C54 titanium digermanide / DFT (LDA) (remark: doubtful: it includes the strain energy of another functional's geometry) / ΔE<sub>f</sub>: -0.50 eV per atom
alpha-beryllium oxide, (10-10) surface plane, film thickness 7.0 Å / DFT (LDA) / E<sub>vac</sub> − E<sub>VBM</sub>: 7.39 eV
WMoSSe3 [P3m1], V substituting for Mo, 1 in 4 / PET-OMat-S+D3(BJ) (machine-learned potential) / ΔE<sub>sub</sub>: -0.16 eV
BiYO<sub>2</sub>Te [I4mm], (100) surface plane, film thickness 7.8 Å / r²SCAN+SOC / computed E<sub>g</sub>: 1.15 eV
monoclinic GaAlO<sub>3</sub>, (100) surface plane, film thickness 11.5 Å / RPBE / E<sub>vac</sub> − E<sub>VBM</sub>: 6.61 eV
ordered Ge<sub>0.5</sub>Si<sub>2.5</sub>N<sub>4</sub> [Pm], Se<sub>N</sub> (site 8 of 8), 1-in-16 replacement / DFT-PBE / total spin magnetic moment of the cell: 1 μB / max. atomic spin moment m<sub>s</sub>: 0.090 μB
Ag<sub>4</sub>WO<sub>4</sub> [I4/mmm], (110) surface plane, film thickness 9.9 Å / WC (remark: doubtful: it includes the strain energy of another functional's geometry) / E<sub>surf</sub>: 0.41 J m⁻²
BiSbSe<sub>2</sub>Br<sub>2</sub> [P2<sub>1</sub>/m], As<sub>Se</sub> (next to 3 Sb), 1-in-8 replacement / PBE+D3(BJ) / a-axis lattice constant: 8.458 Å / b lattice parameter: 4.052 Å / unit-cell parameter c: 9.988 Å / average of the 3 shortest interatomic distances from the doping site: 2.727 Å / ΔV<sub>atom</sub>/V<sub>atom</sub>: -0.808 %
InScO<sub>3</sub> [R3c], (11-20) surface plane, film thickness 5.4 Å / DFT-PBEsol / E<sub>vac</sub> − E<sub>VBM</sub>: 5.97 eV
W<sub>3</sub>MoS<sub>7</sub>Se [P3m1], V<sub>Se</sub><sup>0</sup>, 48-atom supercell / PBE+D3(BJ) / mean outward relaxation of the nearest neighbours around the defect: -0.049 Å / maximum change in position of a host atom: 0.057 Å
Cs<sub>3</sub>HF<sub>2</sub> [Immm] / SevenNet-l3i5 (machine-learned potential) (remark: without LO-TO splitting) / highest Γ-point phonon frequency: 560 cm⁻¹
B<sub>3</sub>NP<sub>2</sub> [Imm2], (100) surface plane, film thickness 4.5 Å / LAK (remark: doubtful: it includes the strain energy of another functional's geometry) / E<sub>surf</sub>: 1.47 J m⁻²
NiIn<sub>4</sub> [Ccce], (110) surface plane, film thickness 8.2 Å / PET-OMat-S (machine-learned potential) / E<sub>surf</sub>: 0.53 J m⁻²
Ag<sub>2</sub>GaAlSe<sub>4</sub> [I-4], Ge<sub>Ga</sub>, 1-in-4 replacement / DFT-PBEsol / a-axis lattice constant: 5.931 Å / unit-cell parameter c: 11.15 Å / average of the 4 shortest interatomic distances from the doping site: 2.529 Å / ΔV<sub>atom</sub>/V<sub>atom</sub>: 0.892 %
In<sub>2</sub>GaAlP<sub>4</sub> [P3m1], (11-20) surface plane, film thickness 10.1 Å / DFT-PBE / average nearest-neighbor distance ⟨d<sub>NN</sub>⟩: 2.427 Å / slab thickness between the outermost nuclei: 8.888 Å / shortest nearest-neighbor distance: 2.301 Å
WMo3N2 [Imm2], (100) surface, 8.4 Å film / r²SCAN+rVV10 (remark: doubtful) / electronic DOS in a window of about ±0.2 eV centered on the Fermi energy: 0.549 states/eV per atom